DFT results

CdPbSe2 in P3m1 | DFT (PBEsol) | calculated VBM–CBM gap: 0.82 eV
CdNaSb in Pnma, (100) in-plane biaxial strain of -2.4% | r2SCAN+D3(BJ) | average volume per atom: 25.3 Å³ per atom
GeN2OSi in Cm, (001) in-plane biaxial strain of -1% | MACE-MPA-0 (machine-learned potential) | E_strain: 2.370 meV per atom | mean in-plane stress (negative in compression): -2.893 GPa
MgZn4O5 in I-4m2, +3% biaxial strain in the (110) plane, other dimensions held | DFT (PBEsol) | hole conductivity effective mass (directional harmonic mean): 0.517 m_0 | E_strain: 17.47 meV per atom | mean in-plane stress (negative in compression): 7.699 GPa
CGe2Si2Sn in Cm | DFT (PBE) | D(E) averaged from about 0.2 eV below to about 0.2 eV above E_F: 0.171 states/eV per atom
CrFeGaZn in P4mm | SevenNet-0 (machine-learned potential) (remark: without LO-TO splitting) | highest phonon wavenumber at q = 0 (without LO–TO splitting): 196 cm⁻¹
BCoN2 in P-6m2 | rev-vdW-DF2 (remark: doubtful: the k-mesh, or the interpolation on it, may be too coarse) | D(E) averaged from about 0.2 eV below to about 0.2 eV above E_F: 0.394 states/eV per atom | avg. Fermi velocity v_F: 5.494 10⁵ m/s
MoS4Ta in Pm, (001)-plane biaxial strain: +2.4%, cell clamped out of plane | PBE+D3(BJ) | D(E) averaged from about 0.2 eV below to about 0.2 eV above E_F: 0.426 states/eV per atom | E_strain: 15.65 meV per atom | mean in-plane stress (negative in compression): 5.888 GPa
WMoP2As2 in Cm | r2SCAN meta-GGA | D(E) averaged from about 0.2 eV below to about 0.2 eV above E_F: 0.168 states/eV per atom
GeO8Si2Sn in Imm2, (001)-plane biaxial strain: +2%, cell clamped out of plane | DFT (PBEsol) | average nearest-neighbor distance: 1.815 Å | shortest O–neighbor distance in the first coordination shell: 1.763 Å | longest O–neighbour distance in the first coordination sphere: 2.050 Å
AlLaO6SnTi in F-43m | DFT (PBE) | electron band mass: 1.50 m_0
Hf2NbO8Zr in Pmm2, [100] axis strained uniaxially by +2% | r2SCAN meta-GGA | calculated VBM–CBM gap: 0.00 eV
Bi2Ge2SeTe4 in Cm | HSEsol | calculated VBM–CBM gap: 0.20 eV
Al2GaO6Sc in R3 | MACE-MPA-0 (machine-learned potential) | polycrystalline shear modulus in the Voigt-Reuss-Hill approximation: 102.2 GPa | polycrystalline Young's modulus (Hill): 260.6 GPa | second-order elastic constant C11: 377.8 GPa | second-order elastic constant C12: 160.9 GPa | second-order elastic constant C13: 102.7 GPa | second-order elastic constant C33: 285.7 GPa
CoTi in Pm-3m, (001) in-plane biaxial strain of +0.75% | r2SCAN meta-GGA | D(E) averaged from about 0.2 eV below to about 0.2 eV above E_F: 0.603 states/eV per atom | avg. Fermi velocity v_F: 4.143 10⁵ m/s | spin polarization near the Fermi level: 64.65 % | largest local magnetic moment (spin contribution): 1.384 Bohr magnetons | E_strain: 1.199 meV per atom | mean in-plane stress (negative in compression): 2.262 GPa
MgH4ZnO4 in P2/m, -1.2% biaxial strain in the (100) plane | PBE+D4 | average volume per atom: 8.1 Å³ per atom
wurtzite AsIn in P63mc, [1-100]–[11-20] shear strain: +1.5% | DFT (PBEsol) | E_strain: 0.642 meV per atom | shear stress: 0.365 GPa
Sn2Hg3Se4Te in I4mm | DFT (PBE) (remark: doubtful) | D(E) averaged from about 0.2 eV below to about 0.2 eV above E_F: 0.259 states/eV per atom
Al4Cu2NiPt in Pmmm | LDA (VWN) | D(E) averaged from about 0.2 eV below to about 0.2 eV above E_F: 0.249 states/eV per atom
Ir2PtPdSi4 in Pm, +0.8% biaxial strain in the (001) plane | DFT (PBEsol) | average volume per atom: 14.6 Å³ per atom
S3Zn in P-4m2 | DFT (PBEsol) | E_form: -0.11 eV/atom
TlInNP in R3m, at 6 GPa | DFT (PBE) | total density of states (TDOS) at E_F: 0.185 states/eV per atom
AlBGaP3 in P3m1 | DFT (PBE) | E_form: -0.24 eV/atom
TaNbMnNi5 in P21/m | DFT (PBE) | largest local magnetic moment (spin contribution): 2.500 Bohr magnetons
rutile (O2Ti) | revPBE (remark: doubtful: it includes the strain energy of another functional's geometry) | E_form: -2.84 eV/atom [expt.: formation enthalpy -945 kJ/mol (rutile, 298 K)]
C3HfTaW in P3m1 | PET-OMAD-S (machine-learned potential) | lowest optical phonon frequency at Γ (imaginary shown as negative): 98.96 cm⁻¹
AgAl2CuSe4 in I-4, (001) in-plane biaxial strain of +1% | PBE0 | calculated smallest direct gap: 2.832 eV
H2MnO2, freestanding sheet, both in-plane lattice constants changed by +2% | DFT (PBEsol) | largest local magnetic moment (spin contribution): 4.498 Bohr magnetons | average in-plane stress (tensile positive): 1.445 N/m
AlAuLu2Se5 in P3m1, under 0.5 GPa | rev-vdW-DF2 | D(E) averaged from about 0.2 eV below to about 0.2 eV above E_F: 0.161 states/eV per atom
Co3PtSi4 in R3 | PET-OMat-S (machine-learned potential) | polycrystalline shear modulus in the Voigt-Reuss-Hill approximation: 75.10 GPa | polycrystalline Young's modulus (Hill): 200.9 GPa | second-order elastic constant C11: 306.3 GPa | second-order elastic constant C12: 154.4 GPa | second-order elastic constant C13: 146.4 GPa | second-order elastic constant C33: 348.2 GPa
CsCl-type RuSi in Pm-3m, +1% biaxial strain in the (001) plane | optB88-vdW | average volume per atom: 13.1 Å³ per atom
Rb2S3 in Cmc21, (100)-plane biaxial strain: +1%, cell clamped out of plane | DFT-LDA (remark: doubtful: the differences between the cells may be largely numerical noise or rounding) | hole conductivity effective mass (directional harmonic mean): 3.164 m_0